Calculated properties

compound  space group  system  theory  remark  result
Cu3AsS4  P-43m  Mo substituting for Cu, 1 in 12  r2SCAN meta-GGA  -  mean distance between the dopant and its 4 nearest neighbours 2.234 Å; ΔV/V (per-atom volumes) 4.051 %
In₇Te₁₀  #155  molybdenum dopant on an indium site (site 1 of 3), 1 in 14  r2SCAN meta-GGA  doubtful: a missing or small moment may come from starting with too little spin, or none  mean distance between the dopant and its 4 nearest neighbours 2.645 Å
LaCu₂BiO₂Se₂  #99  iodine dopant on a selenium site (site 2 of 2), 1 in 8  r2SCAN meta-GGA  -  mean distance between the dopant and its 4 nearest neighbours 3.339 Å; ΔV/V (per-atom volumes) 4.912 %
RhCo8S8  I4/mmm  Mn substituting for Co, 1 in 16  r2SCAN meta-GGA  doubtful  mean distance between the dopant and its 4 nearest neighbours 2.262 Å
Cu4O3  I41/amd  P substituting for Cu (4-fold site), 1 in 16  r2SCAN meta-GGA  -  mean distance between the dopant and its 4 nearest neighbours 1.766 Å; ΔV/V (per-atom volumes) 0.144 %
In₄N₂PAs  #1  oxygen dopant on a nitrogen site (site 1 of 2), 1 in 8  r2SCAN meta-GGA  doubtful: a label or description may not fit the structure that was computed  mean distance between the dopant and its 4 nearest neighbours 2.507 Å
K₂BaPtO₄  #119  antimony dopant on a platinum site, 1 in 4  r2SCAN meta-GGA  -  mean distance between the dopant and its 4 nearest neighbours 1.887 Å; ΔV/V (per-atom volumes) 6.894 %
scheelite-type BaWO4  I41/a  Ag substituting for W, 1 in 4  r2SCAN meta-GGA  -  mean distance between the dopant and its 4 nearest neighbours 1.944 Å; ΔV/V (per-atom volumes) 0.431 %
hafnium oxide (HfO₂)  #29  hydrogen dopant on an oxygen site (4-fold site), 6.25% H  HSE06 hybrid DFT  doubtful: the result may have an error that comes from the set-up or the analysis  mean distance between the dopant and its 4 nearest neighbours 2.216 Å
ZrNiInSe₃  #63  cobalt dopant on a nickel site, 1 in 6  r2SCAN meta-GGA  doubtful  mean distance between the dopant and its 4 nearest neighbours 2.384 Å
ordered ZnS₀.₇₅Se₀.₂₅  #8  iodine dopant on a sulfur site (site 1 of 6), 1 in 12  r2SCAN meta-GGA  doubtful: the cell, or its vacuum, may be too small for this result  mean distance between the dopant and its 4 nearest neighbours 2.897 Å
bismuth orthosilicate (Bi₄Si₃O₁₂)  #220  iridium dopant on a silicon site, 1 in 6  r2SCAN meta-GGA  -  mean distance between the dopant and its 4 nearest neighbours 1.914 Å; ΔV/V (per-atom volumes) 1.368 %
ordered In₀.₅Ga₀.₅As₀.₃₇₅Sb₀.₆₂₅  #8  selenium dopant on an antimony site (site 1 of 4), 20% Se  r2SCAN meta-GGA  -  mean distance between the dopant and its 4 nearest neighbours 2.687 Å; ΔV/V (per-atom volumes) -0.532 %
silver tetracyanoborate (AgBC₄N₄)  #215  copper dopant on a boron site, 1 in 4  HSE06 hybrid DFT  -  mean distance between the dopant and its 4 nearest neighbours 1.851 Å; ΔV/V (per-atom volumes) -1.370 %
germanium disulfide (GeS₂)  #7  ruthenium dopant on a germanium site (site 5 of 6), 1 in 12  DFT (PBEsol)  doubtful: a label or description may not fit the structure that was computed  mean distance between the dopant and its 4 nearest neighbours 2.234 Å
YbMgSi  Pnma  Cd substituting for Mg, 1 in 8  r2SCAN meta-GGA  -  mean distance between the dopant and its 4 nearest neighbours 2.791 Å; ΔV/V (per-atom volumes) -0.183 %
CaCu₂O₃  #59  palladium dopant on a copper site, 1 in 16  r2SCAN meta-GGA  -  mean distance between the dopant and its 4 nearest neighbours 2.046 Å; ΔV/V (per-atom volumes) 0.666 %
β-aluminum titanate  -  germanium dopant on an oxygen site (next to 3 Al and 1 Ti), 1 in 30  HSE06 hybrid DFT  -  mean distance between the dopant and its 4 nearest neighbours 2.416 Å; ΔV/V (per-atom volumes) 8.184 %
Au₃NbTe₄  #215  cadmium dopant on a gold site, 1 in 12  r2SCAN meta-GGA  -  mean distance between the dopant and its 4 nearest neighbours 2.797 Å; ΔV/V (per-atom volumes) 2.061 %
chalcopyrite copper aluminum diselenide  -  arsenic dopant on a copper site, 1 in 10  r2SCAN meta-GGA  doubtful: a label or description may not fit the structure that was computed  mean distance between the dopant and its 4 nearest neighbours 2.652 Å
germanium diselenide (GeSe₂)  #43  scandium dopant on a germanium site (site 1 of 2), 1 in 12  r2SCAN meta-GGA  -  mean distance between the dopant and its 4 nearest neighbours 2.674 Å; ΔV/V (per-atom volumes) -0.155 %
BiB₂O₄F  #145  indium dopant on a boron site (next to 1 F and 3 O), 1 in 6  HSE06 hybrid DFT  -  mean distance between the dopant and its 4 nearest neighbours 2.058 Å; ΔV/V (per-atom volumes) 12.20 %
Hg₂TeBr₃  #14  indium dopant on a mercury site (4-fold site), 12.5% In  r2SCAN+D3(BJ)  -  mean distance between the dopant and its 4 nearest neighbours 2.622 Å; ΔV/V (per-atom volumes) 3.522 %
tellurium dioxide (TeO₂)  #19  silicon dopant on a tellurium site, 1 in 8  DFT (PBEsol)  -  mean distance between the dopant and its 4 nearest neighbours 1.644 Å; ΔV/V (per-atom volumes) 4.583 %